crystal, system, theory, remark, reverse activation barrier from the separately adsorbed products [eV]
the reaction SiH4* + Cl* → SiH3* + HCl* on Mo(110) precovered with 8.9 Cl per nm², 1.12 nm² cell, optB88-vdW//rev-vdW-DF2, "the same calculation in rev-vdW-DF2 missed its lab check on clean surfaces' barriers; the layer rearranges into a higher form than its reference, and a lower one may exist; a lower path, on which other bonds change too, may exist; only an estimate, as no saddle converged", 1.18
SiH2Cl2* → SiH2Cl* + Cl* on Co-precovered Co/Si-terminated CoSi(100) (20.5 Co/nm²), 1.17 nm² cell, rev-vdW-DF2, this method missed its lab check on clean surfaces' barriers; an adsorbed state may be short-lived; the saddle is mainly another motion than the bond's breaking; further bonds break past the saddle, 2.47